Simulation summary

When lithium metahafnate (Li₂HfO₃) (Immm, #71) is calculated with r²SCAN, the total magnetic moment per atom is 0.0 μ_B/atom.
When K₃GaSiO₅ (Pna2₁, #33) is calculated with r²SCAN, the total magnetic moment per atom is 0.0 μ_B/atom.